Simulation summary

We ran DD-PBE0 on HSE06 geometries on a Si-for-Ge substitution complexed with a missing Ge atom (SiGe–VGe) in rutile germanium oxide (charge -3, spin 1/2, about C1 symmetry, nucleus: Ge with 6 O at 1.88 to 1.93 Å, 3.16 Å from the atom with the most spin) and found that its ⁷³Ge NQCC (eQV_zz/h) is 17.3 MHz and its Voronoi spin population of the atom is -0.001 electrons.